* Zr₄GeP [P4/mcc, no. 124], (1 1 2) slab, outermost layer Zr, subsurface Zr₂GeP: r2SCAN surface energy 1.90 J/m2
* NbAu [Cmme], (111) surface, ending in Au over Nb: r2SCAN surface energy 1.78 J/m2
* HoMnSi [Pnma], (100) surface, ending in Ho over Mn: r2SCAN surface energy 1.67 J/m2
* Y2Rh2In3 [C2/m], (010) surface, ending in Y2Rh2In3 over Y2Rh2In3: r2SCAN surface energy 1.31 J/m2
* TiV₃O₈ [Cm, no. 8], (0 1 0) slab, outermost layer TiV₃O₈, subsurface TiV₃O₈: r2SCAN surface energy 0.79 J/m2
* zircon lutetium orthovanadate, (1 0 0) slab, outermost layer O, subsurface LuVO₂: r2SCAN surface energy 0.68 J/m2
* BaY2NiO5 [Immm], (100) surface, ending in BaY2NiO5 over BaY2NiO5: r2SCAN+U surface energy 1.34 J/m2
* La₃In₄Ge [I4/mcm, no. 140], (1 0 0) slab, outermost layer La, subsurface 2 In: r2SCAN surface energy 0.89 J/m2
* Hf₃Fe₂Si₃ [Cmcm, no. 63], (0 2 1) slab, outermost layer HfFe, subsurface Si: r2SCAN surface energy 2.25 J/m2
* MnGa2O4 [Fd-3m], (110) surface, ending in half a plane of Ga over O: r2SCAN+U surface energy 2.02 J/m2
* high-temperature tetragonal La₂NiO₄, (0 0 1) slab, outermost layer O, subsurface La: r2SCAN+U surface energy 1.30 J/m2
* BaSr₂SnO [P4/mmm, no. 123], (1 1 0) slab, outermost layer a half-occupied layer of Sr, subsurface BaSnO: r2SCAN+rVV10 surface energy 0.69 J/m2
* D03 Fe3Co [Fm-3m], (110) surface, ending in Fe3Co over Fe3Co: r2SCAN surface energy 2.60 J/m2
* GdTi₆Sn₄ [R3̄m, no. 166], (0001) slab, outermost layer Sn, subsurface 3 Ti: r2SCAN surface energy 1.35 J/m2
* Ca3Ga3TaSi2O14 [P321], (10-10) surface, ending in O over Ca: r2SCAN surface energy 1.05 J/m2
* Ti₂S₃ (titanium(III) sulfide) [R3̄, no. 148], (101̄0) slab, outermost layer Ti₂S₃, subsurface Ti₂S₃: r2SCAN surface energy 0.86 J/m2